DFT results

Compound & Symmetry & System & Method & Remark & Result \\
\hline
single-atom O adsorbate on the Ir(111) facet & - & - & rev-vdW-DF2 & - & net Bader charge on the adsorbate -0.77 e; work function change on adsorption (one adsorbate per 1.03 nm²) 0.06 eV; highest harmonic wavenumber of the adsorbate 492 cm-1 \\
H-terminated Ge(100)-(2×1) with one H per dimer atom & - & reaction Ge-H* + SiMe3(NMe2) → Ge-NMe2* + SiHMe3 (ligand's swap with surface hydrogen), surface cell area 1.28 nm² & ωB97M-V//r2SCAN+rVV10 & not checked against measurements & activation barrier (from the adsorbed state) 1.72 eV; transition-state energy (relative to the separated reactants) 1.21 eV; reverse barrier (from the adsorbed products) 1.22 eV; overall barrier (largest rise from any state to a later one, desorption included) 1.72 eV \\
adsorbed MoCl5 on Mo(110) & - & - & RPBE//rev-vdW-DF2 & the same calculation in rev-vdW-DF2 missed its lab check on binding energies; some starts fell apart, so it may be short-lived & harmonic free energy of adsorption at 10 Pa (200 °C) -2.66 eV; harmonic free energy of adsorption at 10 Pa (300 °C) -2.37 eV; harmonic free energy of adsorption at 10 Pa (400 °C) -2.09 eV \\
gaseous MoF2Cl & - & name: chlorodifluoromolybdenum & binary-encounter-Bethe (BEB) theory on Hartree-Fock orbitals with an ωB97M-V threshold & not checked against measurements; Hartree-Fock's electronic state may differ from DFT's & total electron-impact ionization cross section at 70 eV 8.49 Å²; total electron-impact ionization cross section at 100 eV 8.68 Å²; total electron-impact ionization cross section at 200 eV 7.44 Å²; total electron-impact ionization cross section at 500 eV 4.67 Å²; total electron-impact ionization cross section at 1000 eV 2.92 Å² \\
hydroxylated monoclinic HfO2(001), with 7.6 bridging OH per nm² & - & surface Hf atom (bonded to 6 O, and to N of the adsorbate; 1.0 Å below the adsorbate-free surface's top heavy atom) beside the adsorbed product of the step O-H* + Sn(NMe2)4 → O-Sn(NMe2)3* + HNMe2, coverage 0.95 per nm² & PBEsol ΔSCF on r2SCAN+rVV10 geometries & its lab check passed, but had no case like this; its calibration, in a metal, may not carry over; the product may have lower forms; less sure for a transition metal in a compound & core-level Hf 4f7/2 binding energy (from the vacuum level of the adsorbate-free surface, calibrated to one measured line) 20.94 eV \\
gaseous Ti(NH2)2⁻ & - & doublet, anion of: diamidotitanium & ωB97X-D3(BJ) & - & Hirshfeld charge on the Ti atom -0.32 e; Hirshfeld charge on each amido ligand -0.34 e; Hirshfeld spin population on the Ti atom 1.04; Hirshfeld spin population on each amido ligand -0.02 \\
gaseous SeCl(NEtMe) & - & name: chloro(ethylmethylamido)selenium & ωB97X-D3(BJ) & - & Hirshfeld charge on the Se atom 0.16 e; Hirshfeld charge on the Cl atom -0.18 e; Hirshfeld charge on the ethylmethylamido ligand 0.01 e \\
amorphous indium gallium zinc oxide with an atomic ratio of In:Ga:Zn = 1:3:6 & - & O atom (bonded to 1 In, 1 Ga and 2 Zn; 2.99 Å from the defect) at an O vacancy holding two H (charge +2; as one H on metal and a hydroxyl; the missing O was bonded to 1 In, 1 Ga and 2 Zn; nearest metals Ga at 1.9 Å, Zn at 2.0 Å, Zn at 2.2 Å, In at 3.1 Å and Ga at 3.5 Å) & HSE06 on r2SCAN geometries & such values missed their lab check; a learned potential made the glass & quadrupole coupling C_Q of ¹⁷O -2.28 MHz \\
amorphous indium gallium zinc oxide with an atomic ratio of In:Ga:Zn = 1:2:1 & - & O atom (bonded to 2 Ga and 1 Zn; 3.98 Å from the defect) at an O vacancy holding one H (charge -1; as H on metal; the missing O was bonded to 3 Ga; nearest metals In at 1.6 Å, Zn at 1.7 Å, In at 2.6 Å, Ga at 2.7 Å and Zn at 3.9 Å) & HSE06 on r2SCAN geometries & such values missed their lab check; a learned potential made the glass; metals trap two of the electrons, and in HSE06 such forms are almost never as stable as charge +1 & quadrupole coupling C_Q of ¹⁷O 5.97 MHz \\
F⁻-assisted Si–Ge hydrolysis step in the aqueous etching of SiGe (modeled by the Si(GeH3)(OH)2-GeH3 cluster) & - & extra explicit waters: 3, etchant: 1 M, mechanism: associative, path: alternative to the lowest found & PBE0-D3(BJ)/SMD//B3LYP-D4 & this method missed its lab check; ωB97M-V's barriers for Ge and SiGe are far above those from measured etch rates & Gibbs energy barrier at 25 °C (largest rise from the reactants or any minimum reached first) 59.9 kJ/mol \\
amorphous indium gallium zinc oxide with an atomic ratio of In:Ga:Zn = 4:2:3 & - & In atom (bonded to 6 O at 2.08 to 2.42 Å), defect-free quenched configuration #6 & r2SCAN & such values missed their lab check, which had only other elements; a learned potential made the glass & quadrupole coupling C_Q of ¹¹⁵In -138 MHz; field-gradient asymmetry η 0.14 \\
monoclinic zirconium oxide & P21/c, monoclinic & substitutional ruthenium impurity at the zirconium site & r2SCAN with HSE06 band edges & a further charge may be stable & lowest stable charge -4 e \\
IGZO (ZnInGaO4) & R3m, rhombohedral & substitutional vanadium impurity at the zinc site, single-mode RTA at T = 300 K, ordered approximant, net defect charge +3 e, 1×10²⁶ defects/m³, e-ph scattering omitted & PBEsol (partly with r2SCAN force constants) + T-matrix and Boltzmann transport & the same calculation in r2SCAN missed its lab check on dopants that give free carriers; the defect's scattering is probably a little low; the real, disordered material conducts heat much less well & phonon frequency (below which 50% of the heat is carried) 1.3 THz; phonon mean free path (below which 50% of the heat is carried) 300 nm \\
diffusion of the pair of substitutional Si and a vacancy on Ti sites along the Σ3 (111)[1-10] symmetric tilt grain boundary in rock-salt TiN & - & - & r2SCAN & not checked against measurements & segregation energy from the same defect in bulk TiN (negative if bound) 0.13 eV \\
gallium zinc oxide (amorphous, 1 Ga per 2 Zn) & - & O atom (bonded to 1 Ga and 2 Zn; 3.35 Å from the defect) at interstitial H (charge -1; as a hydroxyl; nearest metals Zn at 2.5 Å, Zn at 2.7 Å, Zn at 2.8 Å, Ga at 2.9 Å and Ga at 3.0 Å) & r2SCAN & such values missed their lab check; a learned potential made the glass; it may ionize in a larger cell; metals trap two of the electrons, and in HSE06 such forms are almost never as stable as charge +1 & quadrupole coupling C_Q of ¹⁷O 5.08 MHz; field-gradient asymmetry η 0.04 \\
indium monophosphide (InP) & - & indium monovacancy, total spin moment of 1 μB in the 0 charge state and 2 μB in the -1 charge state, with a metastable structure in the 0 charge state & HISS & the same atoms are lower as another defect; may be a broken-symmetry spin state; the spin is unsure; such values missed their lab check & relaxation energy (charge 0, from the geometry of charge -1) 0.43 eV; Huang Rhys factor (charge 0, from the geometry of charge -1) 32; effective phonon energy (charge 0, along the 0/-1 configuration coordinate) 13 meV; relaxation energy (charge -1, from the geometry of charge 0) 0.49 eV; Huang Rhys factor (charge -1, from the geometry of charge 0) 35; effective phonon energy (charge -1, along the 0/-1 configuration coordinate) 13 meV \\
the gas-phase dissociation MoO(OMe)2 → Mo(OMe)2 + O & - & - & PBE0-D3(BJ)//ωB97X-D3(BJ) & not checked against measurements; a ground state's spin is unsure & bond dissociation energy at 0 K 6.74 eV \\
product complex of the vapor-phase ligand redistribution AlH(CH3)2 + Zn(C2H5)2 → Al(C2H5)(CH3)2 + ZnH(C2H5) & - & singlet state & ωB97X-D3(BJ) & - & Zn-H distance (bond that the reaction forms) 1.68 Å; Zn-H Mayer bond order (bond that the reaction forms) 0.61 \\
β-Si3N4(0001) with 6.0 NH2 and 6.0 NH per nm² & - & band of the Si-N stretch of NH bonded to Hf and Si (2 modes per cell) at the reacting site after the step N-H* + Hf(NEtMe)4 → N-Hf(NEtMe)3* + HNEtMe, 1.5 nm² cell & rev-vdW-DF2 & such values missed their lab check in r2SCAN+rVV10; the product may have lower forms & harmonic wavenumber (intensity-weighted mean) 859 cm-1 \\
CaAg2Ge2 & I4/mmm, tetragonal & after r2SCAN structural relaxation & LAK & - & ballistic conductance per area (across the (001) plane) 0.539 ×10¹⁵ S/m²; ballistic conductance per area (across the (100) plane) 0.421 ×10¹⁵ S/m²; ballistic conductance per area (across the (110) plane) 0.441 ×10¹⁵ S/m²; ballistic conductance per area (across the (101) plane) 0.447 ×10¹⁵ S/m²; ballistic conductance per area (across the (111) plane) 0.445 ×10¹⁵ S/m² \\
bcc W(110)/W(110) interface with 3.5 × 10¹⁴ H atoms/cm² between the two sides & - & stacking from bottom to top, close-packed rows parallel & r2SCAN & an idealized interface & net Bader charge per area of the H -2.1 e/nm² \\
Ni(111) (clean surface) & - & surface Ni atom (bonded to 12 Ni; 2.0 Å below the surface's top heavy atom; one of 16 alike) & r2SCAN ΔSCF on r2SCAN+rVV10 geometries & its calibration, in a metal, may not carry over; about the mean of a spin-split line & core-level Ni 2p3/2 binding energy (from the Fermi level, calibrated to one measured line) 852.06 eV \\
copper (Cu) & Fm-3m, cubic & under [110] uniaxial compressive stress & r2SCAN & past the first instability in r2SCAN & lowest phonon frequency (over a small supercell's wavevectors without the translations, negative if imaginary, at 8% compressive strain) 2.29 THz; lowest phonon frequency (over a small supercell's wavevectors without the translations, negative if imaginary, at 12% compressive strain) -1.19 THz; lowest phonon frequency (over a small supercell's wavevectors without the translations, negative if imaginary, at 20% compressive strain) -5.23 THz; lowest phonon frequency (over a small supercell's wavevectors without the translations, negative if imaginary, at 30% compressive strain) -11.04 THz \\
gaseous MoCl2(NMe2)⁺ & - & triplet, cation of: dichloro(dimethylamido)molybdenum & ωB97X-D3(BJ) & - & Mo-Cl distance (center to ligand) 2.196 Å; Mo-N distance 1.829 Å; Cl-Mo-Cl angle 114 degrees; Cl-Mo-N angle 123 degrees \\
trivalent carbon defect bonded to three silicon atoms near the interface of SiO2 on the polar faces of 4H-SiC & - & 0.8 Å into the 4H-SiC from interface 2, the C face, (000-1), of 4H-SiC against SiO2, total charge 0, reaction: C-H + H2O → C-OH + H2 & r2SCAN+rVV10 & one path at one site in one model; the reactants have a lower arrangement; not checked against measurements & forward barrier 5.98 eV; reaction energy (final less initial state) 2.33 eV \\
MoCl4 + BH3 → MoHCl3 + BH2Cl (gas-phase ligand exchange) & - & - & ωB97M-V//ωB97X-D3(BJ) & not checked against measurements & reaction enthalpy at 298 K -0.7 kJ/mol; Gibbs energy of reaction at 100 °C and 1 bar -11.1 kJ/mol; Gibbs energy of reaction at 200 °C and 1 bar -14.2 kJ/mol; Gibbs energy of reaction at 300 °C and 1 bar -17.4 kJ/mol; Gibbs energy of reaction at 400 °C and 1 bar -20.7 kJ/mol \\
aqueous SiF3-OSi(OSiH3)3 + HF reaction (Si–O cleavage, SiO2 cluster model) & - & 3 extra explicit H2O, [etchant] = 1 M, associative pathway & ωB97M-V/C-PCM//B3LYP-D4 & this method missed its lab check; the change with temperature is unreliable & log10 of the Eyring rate per bond in s⁻¹ (80 °C, 1 mol/L of etchant) 5.4 \\
(302)[010] STGB in rutile TiO2 & - & - & PBEsol & not checked against measurements; may depend on the cell's size; a lower structure may exist; the boundary is a wide layer & grain boundary energy 1.064 J/m² \\
Mo2C & Pbcn & Co on Mo's site & r2SCAN & not checked against measurements & solution energy (against bulk Co and bulk Mo) 1.25 eV \\
clean (10-10) surface of AlN & - & surface Al atom (bonded to 3 N, and to F of the adsorbate; level with the adsorbate-free surface's top heavy atom; Al-N 1.82 to 2.05 Å, Al-adsorbate F 1.76 Å) beside intact adsorbed WF6, surface coverage 1.08 nm⁻² & HSE06 ΔSCF on r2SCAN+rVV10 geometries & its lab check passed, but had no case like this; partly dissociated, with a bond stretched by over 18%; at best metastable, as a reacted form is lower & core-level Al 2p3/2 binding-energy shift (relative to the substrate's own line) 1.80 eV \\
one Mg atom on free-standing pristine monolayer 1H-WSe2 & - & - & rev-vdW-DF2 on r2SCAN+rVV10 geometries & the same calculation in r2SCAN+rVV10 missed its lab check & binding energy (at its deepest site, against the free atom, positive if bound) 0.25 eV; energy relative to the free atom (at the transition state for passing through) 4.01 eV \\
electron-impact fragmentation of As(O)H2 gas into a rearranged As(O)H⁺ cation and the atomic anion H⁻ & - & - & B2GP-PLYP-D3(BJ)//ωB97X-D3(BJ) & not checked against measurements & thermochemical threshold energy at 0 K 9.09 eV \\